| crystal | symmetry | system | method | remark | result |
|---|---|---|---|---|---|
| MgVBr₆ | R-3, #148 | +1.5% biaxial strain in the (0001) plane | PBEsol | - | DOS within ~0.2 eV of EF 0.620 states/eV per atom; spin polarisation in the vicinity of the Fermi level 99.98 %; highest spin magnetic moment among all atomic sites 1.206 μ_B; E(ε) − E(0) 1.574 meV atom⁻¹; mean in-plane stress σ∥ (positive = tensile) 0.662 GPa |
| BaCrS₂ | P4/nmm, #129 | -3% biaxial strain in the (001) plane | r2SCAN | - | DOS within ~0.2 eV of EF 0.096 states/eV per atom; spin polarisation in the vicinity of the Fermi level 99.99 %; highest spin magnetic moment among all atomic sites 3.268 μ_B |
| ScHfCoNi | F-43m | +3.38% shear strain between [001] and [110] | TASK | - | DOS within ~0.2 eV of EF 0.708 states/eV per atom; average band velocity magnitude at EF 4.694 10⁵ m/s |
| ZnGa₂GeO₆ | P4/mmm, #123 | - | WC | - | DOS within ~0.2 eV of EF 0.371 states/eV per atom |
| TaNi3 | Pmmn | -1% biaxial strain in the (001) plane | WC | - | DOS within ~0.2 eV of EF 0.607 states/eV per atom |
| Ti₃Fe₂Ag | P4/mmm, #123 | - | OFR2 | - | DOS within ~0.2 eV of EF 0.690 states/eV per atom |
| YPd₄Cu₂Si | R-3m, #166 | -1.5% biaxial strain in the (0001) plane | v2-sregTM | - | DOS within ~0.2 eV of EF 0.464 states/eV per atom |
| VPd5As | P4/mmm | - | HSE12 | doubtful: the cell isn't fully relaxed | DOS within ~0.2 eV of EF 0.235 states/eV per atom; spin polarisation in the vicinity of the Fermi level 39.74 %; highest spin magnetic moment among all atomic sites 2.229 μ_B |
| GaAs | P63/mmc | - | r2SCAN | - | DOS within ~0.2 eV of EF 0.386 states/eV per atom; average band velocity magnitude at EF 8.346 10⁵ m/s |
| Nb5Te2 | I4/mmm | - | LDA | - | DOS within ~0.2 eV of EF 0.854 states/eV per atom |
| RuPt | P4/mmm, #123 | +2.25% shear strain between [001] and [100] | LDA | - | DOS within ~0.2 eV of EF 1.301 states/eV per atom; average band velocity magnitude at EF 4.959 10⁵ m/s; E(ε) − E(0) 5.023 meV atom⁻¹; τ_shear 5.057 GPa |
| Pd4Ag2ZnCd | P4/mmm | - | PBEsol | - | DOS within ~0.2 eV of EF 0.263 states/eV per atom |